DFT results

Within r²SCAN+rVV10, one Ca atom on free-standing monolayer 1H-MoS2 with two neighbouring S vacancies in the upper face (where it lands from below) is found to have a Ca Bader charge of 1.51 e, a Hirshfeld magnetic moment of Ca of 0.00 μB, a total magnetic moment of 0 μB and a shortest Ca–S distance d_min of 2.56 Å.
Within r2SCAN meta-GGA, an extra calcium atom in organosilicate glass (SiCOH) with one methyl group per three Si (charge +2, mean over cells) (remark: the glass is a bond-switching model) is found to have a Bader atomic charge of Ca at the migration starting point of 1.69 e, a M_tot (initial state of migration) of 0 μB, a nearest-neighbor distance of Ca in the initial state of migration of 2.39 Å and an elastic strain energy of the glass network at the start of migration of 1.68 eV.
Within r2SCAN meta-GGA, Ca substituting for In at the (111) coherent twin boundary in InAs (indium arsenide) in F4̄3m (a rotation twin, charge -1) is found to have a net atomic charge of Ca from Bader analysis, site nearest the fault plane of 1.43 e, a nearest-neighbor distance of Ca on the site nearest the fault plane of 2.794 Å, a net atomic charge of Ca from Bader analysis, far from the fault of 1.43 e and a nearest-neighbor distance of Ca far from the fault of 2.793 Å.
an isolated Ca atom on unsupported graphene with a tetravacancy centred on one C site, its three neighbours also missing (where it lands) was studied in r²SCAN+rVV10, where its Ca Bader charge equals 1.56 e, its Hirshfeld magnetic moment of Ca equals 0.00 μB, its total magnetic moment equals 0 μB and its shortest Ca–C distance d_min equals 2.56 Å.